Calculated properties

Pb3Zr2O7 (lead zirconium oxide) (I4/mmm) by revPBE => electron effective mass 0.43 electron masses
MoW3S8 (molybdenum tungsten sulfide) (Imm2), (010) biaxial strain, ε = -3% by r²SCAN+rVV10 (remark: doubtful) => electron effective mass 0.49 electron masses
In2SeS (P-6m2) by PBE+D3 => electron effective mass 0.09 electron masses
Sr2HfSi2O8 (P4bm) by DFT (PBE) => electron effective mass 0.47 electron masses
Mg2Zn3S4Se (R3m), (0001) biaxial strain, ε = +3% by DFT (PBE) => electron effective mass 0.18 electron masses
Mg5ZnO6 (magnesium zinc oxide) (C2/m), (001) biaxial strain, ε = -2.4% by DFT (PBEsol) => electron effective mass 0.34 electron masses
half-Heusler TiCoSb (F-43m), under 4 GPa pressure by DFT (r2SCAN) => electron effective mass 1.98 electron masses
K2Sn2AsSb (P3m1) by DFT-LDA (remark: doubtful: the gap is so narrow that the bands may be inverted) => electron effective mass 0.83 electron masses